Computed values

Q: What does HSE06 (relaxed in HSE06) give for interstitial oxygen in low-density amorphous InGaZnO4 (5.24 g/cm³) (peroxide site, distances for charge 0: r(In–O_a) = 2.14, 2.15 Å, r(Zn–O_b) = 2.04 Å, r(In–O_b) = 2.28 Å) (remark: a learned potential made the glass; not checked against measurements, and a related check on crystals missed; one site in one model; includes a lasting rearrangement of the glass)?
A: The effective electron–electron correlation energy U is -0.81 eV.